Calculated properties

Formula, Symmetry, Case, Theory, Remark, Result, experiment
InGaBAlP4, Pm, -, LDA, -, hole mass (harmonic mean over directions) 0.243 m_e, -
InGaS3, "R3c, #161", -, PBE+D3(BJ), -, hole mass (harmonic mean over directions) 0.636 m_e, -
Sc3Al2N5, "Immm, #71", -, LDA, -, hole mass (harmonic mean over directions) 0.399 m_e, -
CdMgAl2Ga2O8, "Imm2, #44", -, LDA, doubtful, hole mass (harmonic mean over directions) 1.144 m_e, -
SiGe5N8, "R-3m, #166", -, PBE+D3(BJ), -, hole mass (harmonic mean over directions) 0.780 m_e, -
scandium orthotantalate (ScTaO4), "Cmc2_1, #36", -, PBE, doubtful, hole mass (harmonic mean over directions) 1.482 m_e, -
Y2TaNbO8, "P2, #3", -, PBE, -, hole mass (harmonic mean over directions) 1.855 m_e; energy of mixing from YNbO4 and YTaO4 in the P2/c structure 0.250 meV/atom, -
orthorhombic silicon monophosphide, -, -, r2SCAN+D3(BJ), -, hole mass (harmonic mean over directions) 0.786 m_e, -
Pb3Sn2Se3S2, Cm, -, r2SCAN, -, hole mass (harmonic mean over directions) 0.124 m_e; energy of mixing from Pb3Sn2S5 and Pb3Sn2Se5 in the C2/m structure 0.820 meV/atom, -
Li2TaNbO6, "R-3, #148", -, PBE, -, hole mass (harmonic mean over directions) 1.822 m_e, -
In2TeSe, "Cm, #8", -, r2SCAN+rVV10, -, hole mass (harmonic mean over directions) 0.191 m_e, -
InAlGa2O6, "R3, #146", -, PBE+D3, doubtful, hole mass (harmonic mean over directions) 1.624 m_e, -
Sc2GaPO7, "Cm, #8", -, LDA, -, hole mass (harmonic mean over directions) 2.610 m_e, -
In2Ga6P6SbAs, P1, -, r2SCAN, -, hole mass (harmonic mean over directions) 0.174 m_e; energy of mixing from InGa3P3As and InGa3P3Sb in the P1 structure 3.015 meV/atom, -
Ca2HfGeO6, "Fm-3m, #225", -, PBEsol, doubtful, hole mass (harmonic mean over directions) 1.142 m_e, -
Al3P2As, "Pmn2_1, #31", -, LDA, -, hole mass (harmonic mean over directions) 0.396 m_e, -
Zn2ZrTiO6, "C2/m, #12", -, PBE, -, hole mass (harmonic mean over directions) 0.892 m_e; shear modulus (Hill average) 67.16 GPa; Young's modulus (Hill average) 172.0 GPa; highest zone-centre vibration of the computed cell 730.6 cm⁻¹, -
α-mercury(II) iodide, -, -, PBE+D3(BJ), -, hole mass (harmonic mean over directions) 0.443 m_e, "HgI2 (phase not stated): hole mass 1.55 m_e (along c, polaron mass, at 5 K or lower, cyclotron resonance)"
Ga5PAs4, "R3m, #160", -, LDA, doubtful: the gap is so narrow that the bands may be inverted, hole mass (harmonic mean over directions) 0.046 m_e, -
Bi2Br3I3, "Cm, #8", "sheet, 2 layers", LDA, -, hole mass (harmonic mean over directions) 1.592 m_e, -
Bi3SbS3Te3, "Cm, #8", -, PBEsol, -, hole mass (harmonic mean over directions) 0.305 m_e; shear modulus (Hill average) 16.83 GPa; Young's modulus (Hill average) 41.44 GPa, -
PdPt3Se4S4, "P-1, #2", -, PBEsol, doubtful, hole mass (harmonic mean over directions) 0.665 m_e, -
RbAlHf2SO5, "Pmmm, #47", -, PBE, doubtful, hole mass (harmonic mean over directions) 1.000 m_e, -
TaNbP2O10, P4mm, -, LAK, doubtful, hole mass (harmonic mean over directions) 1.906 m_e, -